Q: What does a learned potential, on slabs that it relaxed and DFT didn't give for Fe (elemental iron) (Fmmm, no. 69)?
A: The weighted surface energy ⟨γ⟩ from the Wulff construction (slabs optimised with an ML potential, not with DFT) is 1.89 J/m^2, the area fraction of the dominant facet family in the Wulff shape (MLIP-relaxed slabs, no DFT relaxation) is 41 %, the Wulff shape flatness (MLIP-relaxed slabs, no DFT relaxation) is 1.24, the equilibrium crystal shape (ECS) elongation from MLFF-relaxed slabs without DFT relaxation is 1.05 and the sphericity Ψ of the Wulff construction from slabs optimized with a machine-learned interatomic potential and not with DFT is 0.92.

Q: What does r2SCANh give for TlReO3 (C2/c)?
A: The crystallographic density Dx is 9.18 g/cm³ and the signed distance to the hull of all other phases (positive above) is 50 meV/atom.